DFT results

Calculations on the recoil ejection of S from the surface of reconstructed clean m-HfO₂(001) surface, subsequently with S substituted for O at 11.4 nm⁻² (10.09 eV S recoil perpendicular to and away from the surface, site 1.84 Å below the outermost atom, 6 S–Hf surface bonds, cell area 1.06 nm², 0 K, one run) with r2SCAN molecular dynamics yield a potential energy change at 6.99 fs of 0.60 eV, a potential energy change at 14.35 fs of 1.81 eV, a potential energy change at 21.02 fs of 3.09 eV, a potential energy change at 30.2 fs of 4.63 eV, a potential energy change at 41.37 fs of 5.99 eV and a potential energy change at 52.92 fs of 7.09 eV.